We ran rev-vdW-DF2 on an ordered monolayer of the aminosilane C22H49NSi (O-H* + R-SiMe2(NMe2) → O-SiMe2R* + HNMe2, R = octadecyl) on hydroxylated (0001) surface of α-quartz SiO2 (geminal silanols, 9.7 OH/nm²) (1.95 molecules per nm², 2 per cell) (remark: not checked against measurements) and found that its energy change per molecule on reaction of the gas with the uncoated surface (negative if energy is released) is -1.81 eV and its ΔE_rxn per unit area (vs uncoated surface + gas, negative if exothermic) is -3.5 eV/nm².
When interstitial F in amorphous InGaZnO4 of low density (5.53 g/cm³) (at a site where it rests at charge -1 as a fluoride ion, with F bonded to Zn at 1.92 Å, Zn at 2.02 Å, In at 2.39 Å, Fermi level at the conduction band minimum, against ½F2) is calculated with HISS (remark: a learned potential made the glass; not checked against measurements; one site in one model), the energy of formation for charge state -1 is -4.09 eV.
We ran transition-state theory on PBEsol with r2SCAN+rVV10's prefactor on a single In adatom on clean InAs(110) (remark: the same calculation in r2SCAN+rVV10 missed its lab check on barriers) and found that its jump rate per path in the next-easiest direction after the easiest at 25 °C is 44 s⁻¹, its jump rate per path in the next-easiest direction after the easiest at 100 °C is 5800 s⁻¹, its jump rate per path in the next-easiest direction after the easiest at 250 °C is 1.5e+06 s⁻¹ and its jump rate per path in the next-easiest direction after the easiest at 400 °C is 3.3e+07 s⁻¹.
We ran rev-vdW-DF2//r2SCAN+rVV10 on the reaction H(surface) + 1/2 F2(g) → F(surface) + 1/2 H2(g) on H-terminated Si(110) (one H per top Si atom) with 9.6 H per nm² replaced by F (1.25 nm² cell) (remark: r2SCAN+rVV10 missed its lab check on metals) and found that its mean differential reaction energy over the range from zero to this coverage is -3.62 eV.
We ran HSE06 on r2SCAN+rVV10 geometries on polar orthorhombic (Pca21) ZrO2 with Cr on 6.25% of the cation sites and compensating vacancies on 1.56% of the O sites (stress-free, one quasi-random Zr30Cr2O63 cell, uniform polarization reversal through the tetragonal structure) (remark: not checked against measurements) and found that its ferroelectric switching energy barrier is 63.5 meV per formula unit.
When the point defect C_O in HfO4Zr [P21] (an ordered alloy, on the 2a site with 2 Zr + 2 Hf + 4 O neighbours at a mean 2.38 Å) is calculated with r2SCAN with HSE06 band edges, the ZPL energy for hole capture by the +2 charge state is 2.87 eV, the E_rel (h⁺ capture at q = +2) is 1.31 eV, the average phonon energy for hole capture in charge state +2 is 59 meV, the classical energy barrier for hole capture by multiphonon emission at charge +2 is 0.46 eV and the emission FWHM at 300 K for hole capture in charge state +2 is 0.73 eV.
We ran rev-vdW-DF2//r2SCAN+rVV10 on a full inhibitor layer of hexafluoroacetylacetone (enol) (bound by Hhfac + OH* → C5HO2F6* + H2O) on a-HfO2 (6.7 OH/nm²) (1.19 nm² cell, 2.5 molecules per nm²) (remark: r2SCAN+rVV10 missed its lab check on layers' densities and losses; one patch of a glass that a learned potential made) and found that its mean ΔEr per molecule is -0.62 eV and its reaction energy of re-inserting the least stable molecule into the layer is -0.53 eV.
When atomic hydrogen on Ru(10-10) (1.4 H atoms/nm², most stable site) is calculated with rev-vdW-DF2, the lowest of the three H normal-mode frequencies in a rigid host is 405 cm^-1, the intermediate frequency among the three frozen-host vibrational modes of the hydrogen atom is 835 cm^-1 and the highest of the three H normal-mode frequencies in a rigid host is 1193 cm^-1.
We ran r2SCAN+rVV10//rev-vdW-DF2 on the reaction Ir(acac)3* + H* → Ir(acac)2* + Hacac* on Si-terminated IrSi(011) (axes b < a < c) (Hacac: acetylacetone (enol), acac: acetylacetonate) (remark: this method puts whole depositions too far uphill) and found that its ΔE_rxn (species adsorbed separately) is -3.03 eV.
We ran r²SCAN on Pb on Pt's site at the coherent twin boundary on (111) in Pt [Fm-3m] (remark: this method missed its lab check) and found that its change in fault energy per 1% of sites, estimated for a dilute random solid solution is -4.3 mJ/m².
We ran RPBE//rev-vdW-DF2 on the reaction WOCl4(g) + 7 SiHCl3(g) → WSi2(s) + 4 SiCl4(g) + SiCl3OH(g) + 6 HCl(g) (remark: this method missed its lab check, putting depositions too far uphill) and found that its E_elec(products) − E_elec(reactants) is 1.45 eV, its reaction Gibbs energy at 200 °C with all gaseous species at partial pressures of 1 bar is 0.00 eV, its reaction Gibbs energy at 300 °C with all gaseous species at partial pressures of 1 bar is -0.30 eV and its reaction Gibbs energy at 400 °C with all gaseous species at partial pressures of 1 bar is -0.60 eV.
We ran PBE0-D3(BJ)//ωB97X-D3(BJ) on gaseous Si(NH2)3 (name: triamidosilicon) (remark: not checked against measurements) and found that its vertical IE is 6.79 eV, its adiabatic IE is 5.42 eV, its electron affinity at the fixed neutral geometry is 0.07 eV, its adiabatic electron affinity EA_ad is 0.60 eV and its vertical detachment energy (VDE) of the anion is 1.31 eV.
When fluorine incorporated in place of oxygen in an amorphous oxide of In, Ga and Zn in the atomic ratio 2:1:2 (at an O site originally bonded to Zn at 2.00 Å, Zn at 2.10 Å, In at 2.15 Å, In at 2.18 Å, Fermi level at the conduction band minimum, against ½F2 and ½O2) is calculated with HSE06 (relaxed in HSE06) (remark: a learned potential made the glass; not checked against measurements; one site in one model), the energy of formation for charge state +1 is -1.14 eV.
We ran GGA-PBEsol on the point defect Ge_Al in B2 AlNi [Pm-3m] (remark: not checked against measurements) and found that its ΔE^f (hydrostatic, ΔV/V0 = -1.5%) is 9 meV, its ΔE^f (hydrostatic, ΔV/V0 = +1.5%) is -8 meV, its change in defect formation energy at -2% biaxial strain in the (001) plane is 4 meV, its change in defect formation energy at +2% biaxial strain in the (001) plane is -14 meV, its ΔEf at -1% strain under uniaxial stress along [100] is 0 meV and its ΔEf at +1% strain under uniaxial stress along [100] is -2 meV.
When an O atom (bonded to 3 In at 2.08 to 2.11 Å) in amorphous In2O3 (defect-free, quenched sample 1) is calculated with r²SCAN (remark: such values missed their lab check; a learned potential made the glass), the C_Q(¹⁷O) is 4.52 MHz and the ηQ is 0.58.
When an Al_Si substitutional defect at the Σ5 (310)[001] symmetric tilt GB in CoSi2 (fluorite) (one solute atom per 0.89 nm²) is calculated with r²SCAN (remark: not checked against measurements), the segregation energy at the most stable site, relative to a substitutional site in bulk CoSi2 (negative = favorable segregation) is -0.63 eV.
When dissociative electron capture by Hf(NH2) to form Hf + NH2⁻ in the gas phase is calculated with r2SCAN-D4//ωB97X-D3(BJ) (remark: not checked against measurements; an atom's spin-orbit lowering may be too small), the thermochemical reaction threshold ΔE(0 K) is 3.82 eV.
We ran HSE06 on r2SCAN geometries on an O atom (bonded to 3 Ga; 3.92 Å from the defect) at interstitial H (charge -1; as H on metal; nearest metals Ga at 1.6 Å, Ga at 1.7 Å, Ga at 2.5 Å, Ga at 2.6 Å and Ga at 3.2 Å) in amorphous Ga2O3 (remark: such values missed their lab check; a learned potential made the glass; usually not the lowest form at this charge) and found that its C_Q(¹⁷O) is 5.81 MHz.
When an added O atom (bonded to 2 Si at 1.61 to 1.62 Å with an angle of 136°; 0.3 Å into the Si0.75Ge0.25 from the interface) at interstitial O (charge 0; 0.3 Å into the Si0.75Ge0.25 from the interface) in a stack of SiO2/Si0.75Ge0.25(110) strained to Si is calculated with HSE06 ΔSCF (remark: atoms' shifts narrowly missed their lab check; one small model of the interface; includes this model's interface dipole), the O 1s CLS vs. mean BE inside defect-free a-SiO2 is -1.17 eV.
We ran harmonic transition-state theory on rev-vdW-DF2 on *SiBr3 → *SiBr2 + *Br over W(110) (remark: this method missed its lab check on barriers; a reactant or product has no intact minimum; further bonds break past the saddle) and found that its 200 °C forward rate constant, log10(k/s⁻¹) is 12.2, its 300 °C forward rate constant, log10(k/s⁻¹) is 12.2 and its 400 °C forward rate constant, log10(k/s⁻¹) is 12.2.
We ran r2SCAN ΔSCF on r2SCAN+rVV10 geometries on a Cl atom (in Cl5W; bonded to W, and to Ir of the surface; one of 2 alike) of reacted WCl6 (split into Cl5W (on Ir and O) and Cl (on Ir)) on Ir(111), with a quarter layer of O in fcc hollows (2×2) (coverage 0.98 per nm²) (remark: its lab check passed, but had no case like this; other products may be lower) and found that its Cl 2p3/2 core-level binding energy relative to EF (calibrated against one experimental peak) is 198.19 eV.
When the decomposition of surface-bound N2H4 to surface-bound NH2NH and H on Mo(110) with 7.1 coadsorbed F atoms per nm² (1.12 nm² cell) is calculated with harmonic transition-state theory on rev-vdW-DF2 (remark: this method missed its lab check on clean surfaces' barriers; the layer rearranges into a higher form than its reference, and a lower one may exist), the 200 °C forward rate constant, log10(k/s⁻¹) is 5.3, the 300 °C forward rate constant, log10(k/s⁻¹) is 6.7, the 400 °C forward rate constant, log10(k/s⁻¹) is 7.7 and the log10 of the reverse rate constant in s⁻¹ at 300 °C, per site at unit coverages is -0.1.
When aqueous [NiF3(H2O)3]⁻ (octahedral, triplet) is calculated with ωB97M-V/SMD//B3LYP-D4 with 12 explicit outer waters, the net IAO charge on the outer-sphere waters is -0.26 e.
We ran HSE on Cd2PdSr [Cmcm] (r2SCAN structure, axes a < c < b) and found that its ballistic-limit conductance per cross-sectional area, current crossing the (001) plane is 0.604 ×10¹⁵ S/m², its ballistic-limit conductance per cross-sectional area, current crossing the (100) plane is 0.482 ×10¹⁵ S/m², its ballistic-limit conductance per cross-sectional area, current crossing the (010) plane is 0.329 ×10¹⁵ S/m², its ballistic-limit conductance per cross-sectional area, current crossing the (110) plane is 0.488 ×10¹⁵ S/m², its ballistic-limit conductance per cross-sectional area, current crossing the (101) plane is 0.537 ×10¹⁵ S/m² and its ballistic-limit conductance per cross-sectional area, current crossing the (011) plane is 0.534 ×10¹⁵ S/m².